La2OSe2 [Cmc21], (100) surface, 8.3 Å film; HISS+SOC; E_vac − E_VBM 5.20 eV
Al2In3P3Sb2 [#8]; r2SCAN meta-GGA; average electron effective mass 0.10 m_e
TiSiC2 (010) [#26], 11.9 Å film; HSE06 hybrid DFT; CBM depth below vacuum 3.02 eV
Mg2ZnO3 [Ama2], (010) surface, 4.0 Å film; HSE06 hybrid DFT; calculated energy gap 3.59 eV
InTl4Br5 (110) [#87], 14.6 Å film; HSE06 hybrid DFT; CBM depth below vacuum 2.59 eV
hcp Al [P63/mmc], Ge substituting for Al, 2.08% Ge; DFT (PBEsol); mean density of states in a window of roughly ±0.4 eV centred on E_F 0.444 states/eV per atom
Cd2MgS3 [#8], neutral V(Cd) defect (site 4 of 4), 36-atom cell; r2SCAN meta-GGA; total spin magnetic moment of the cell 2 Bohr magnetons; maximum local spin moment 0.281 Bohr magnetons
Sr6S5Se [C2/m]; DFT (PBEsol); reciprocal of the direction-averaged inverse hole effective mass 0.486 m_e; polycrystalline shear modulus in the Voigt-Reuss-Hill approximation 33.57 GPa; Young's modulus E in the Hill approximation 82.81 GPa; Poisson's ratio (Voigt–Reuss–Hill average) 0.233; longitudinal sound speed in the polycrystalline material 4.971 km/s
Sn3Zr5Si [#193], neutral V(Sn) defect, 36-atom cell, from the pure elements; DFT (PBEsol); E_form 4.05 eV
Zn3Cu2Sc3 [#189], neutral He(i) defect, 24-atom cell, from the pure elements; optPBE-vdW (remark: doubtful: it includes the strain energy of another functional's geometry); E_form 1.57 eV
InZrTe (100) [#139], 4.0 Å film; DFT (PBEsol); surface energy σ 0.97 J/m²
GaMn2ZrHf3Sb2 [#38]; r2SCAN meta-GGA (remark: not the ground state); cell volume per atom 21.0 A^3/atom
Ni4Ba4SiGe7 [#8]; PET-OMat-S (machine-learned potential); polycrystalline shear modulus in the Voigt-Reuss-Hill approximation 31.18 GPa; Young's modulus E in the Hill approximation 80.32 GPa; frequency of the highest optical mode at Γ in the computed cell 266.9 1/cm; Poisson's ratio (Voigt–Reuss–Hill average) 0.288; longitudinal sound speed in the polycrystalline material 4.095 km/s; polycrystalline shear wave velocity 2.235 km/s
V8Mo4Cr [C2/m], (001) surface, 9.1 Å film; r2SCAN+rVV10; vacuum work function 3.94 eV
IrGe2 [#225], Ga(Ge) defect, 1 in 16; r2SCAN+SOC; substitution energy -0.23 eV
V2TaTiO6 [#146], neutral Ta(V) defect (site 1 of 2), 40-atom cell; r2SCAN+D3(BJ)-ATM (remark: doubtful); mean density of states in a window of roughly ±0.4 eV centred on E_F 0.288 states/eV per atom; spin polarization near E_F -33.57 %; total spin magnetic moment of the cell 14.01 Bohr magnetons; maximum local spin moment 2.031 Bohr magnetons
cinnabar CdTe [P3121], Ru substituting for Cd, 1 in 12; DFT (PBEsol); unit-cell parameter a 4.487 Å; cell length c 10.19 Å; average of the 4 shortest interatomic distances from the doping site 2.610 Å; change in average atomic volume -2.156 %
PtCs2Cl2Br2 [#25]; r2SCAN meta-GGA (remark: doubtful); reciprocal of the direction-averaged inverse hole effective mass 4.882 m_e
WTa2HfSi2 [#42], neutral Hf(W) defect, 36-atom cell, from the pure elements; r2SCAN meta-GGA; E_form -1.01 eV
ZnSbI [#63], ultrathin sheet, 1 layer; rVV10; CBM depth below vacuum 4.43 eV
W3B [Cmcm], neutral B vacancy, 24-atom cell; BEEF-vdW; mean density of states in a window of roughly ±0.4 eV centred on E_F 0.580 states/eV per atom
CuPt2 [#156], Au(Cu) defect (next to 3 Cu and 9 Pt), 1 in 12; DFT (PBEsol); mean density of states in a window of roughly ±0.4 eV centred on E_F 0.844 states/eV per atom
Zn3SSe2 [I-4m2], P substituting for Se, 1 in 10; r2SCAN meta-GGA; calculated widest band gap in the vicinity of the Fermi level 2.029 eV; calculated gap between the highest occupied and lowest unoccupied levels 0.000 eV
InPd5Se [#123], S(Se) defect, 1 in 4; DFT-LDA; mean density of states in a window of roughly ±0.4 eV centred on E_F 0.432 states/eV per atom
SnGa3Pt4Sr2 [#115], neutral Sn(i) defect, 30-atom cell; r2SCAN meta-GGA (remark: doubtful: a label or description may not fit the structure that was computed); maximum atomic displacement in the host lattice 2.492 Å
MgPtAl5 [P4/mmm], Pb substituting for Al (11-fold site), 1 in 20; r2SCAN meta-GGA; mean density of states in a window of roughly ±0.4 eV centred on E_F 0.308 states/eV per atom
B2 AlRu [#221], Bi(Ru) defect, 1 in 16; r2SCAN meta-GGA; unit-cell parameter a 3.012 Å; average of the 8 shortest interatomic distances from the doping site 2.814 Å; change in average atomic volume 3.009 %
Pb2O3, film with its surfaces parallel to the (001) planes, about 9 Å thick, with Sn for the outermost Pb; DFT (PBEsol); ⟨d_NN⟩ 2.149 Å; geometric thickness (center to center of the outermost atoms) 7.463 Å; nearest-neighbor distance between a substituted site and the rest of the film 2.118 Å
Zn2Fe (001) [#63], 6.3 Å film; DFT (PBEsol); magnetic moment per atom 0.79 Bohr magnetons per atom
Zr8C3N4 [C2/m], neutral C vacancy (site 2 of 2), 30-atom cell; HSE06 hybrid DFT; mean density of states in a window of roughly ±0.4 eV centred on E_F 0.247 states/eV per atom
Y5Sb3 [#193], Lu(Y) defect (15-fold site), 1 in 20; SOGGA11; substitution energy 0.36 eV
Co2IrHf2, film with its surfaces parallel to the (100) planes, about 10 Å thick (on the ordered crystal's own axes); HSEsol (remark: doubtful); vacuum work function 3.39 eV